Computed values

Q: What does r2SCAN+rVV10 give for a single helium atom on an unsupported h-BN monolayer missing one boron atom (permeation TS)?
A: The calculated Γ-point energy gap Eg in a supercell with 71 sheet atoms is 2.15 eV.

Task: estimate the LAK on r2SCAN geometries result for a Zn atom (bonded to 5 O; 2.64 Å from the defect) at interstitial H (charge +1; as a hydroxyl; nearest metals Ga at 2.3 Å, Zn at 2.4 Å, Zn at 2.6 Å, In at 2.8 Å and In at 2.8 Å) in non-crystalline InGaZnO4 (remark: such values missed their lab check; a learned potential made the glass; includes a lasting rearrangement of the glass).
Answer: ⁶⁷Zn quadrupolar coupling constant C_Q 16.2 MHz

Task: estimate the hybrid DFT (HSE06) result for the Si-O• defect near the SiO2/Si(111) interface in interface model 2 (within non-crystalline SiO2, 0.7 Å from interface no. 2) (remark: one site in one model; this method missed its lab check).
Answer: optical (vertical) transition level ε_opt(0→-1) above the valence band edge of Si 0.43 eV, Franck-Condon shift in the final state of the 0 → -1 charge transition 0.18 eV, optical (vertical) transition level ε_opt(-1→0) above the valence band edge of Si 0.15 eV, Franck-Condon shift in the final state of the -1 → 0 charge transition 0.10 eV and offset ΔQ of the potential energy minima in the configuration coordinate diagram, 0/-1 1.5 amu^½ Å

Q: What does r2SCAN+rVV10 give for the reaction Hf(NMe2)4 → Hf(NMe2)3* + NMe2* (Hf(NMe2)4 = tetrakis(dimethylamido)hafnium) at a full inhibitor layer of benzenethiol (bound by PhSH → C6H5* + S* + ½ H2; 2.0 per nm²) on pristine W(110) (slab cell with a surface area of 1.48 nm²) (remark: the inhibitors move aside, over an unknown barrier)?
A: The transition-state Bader charge of the reacting W atom is 0.12 e, the transition-state Bader charge of the reacting Hf atom is 2.39 e and the transition-state Bader charge of the reacting N atom is -1.21 e.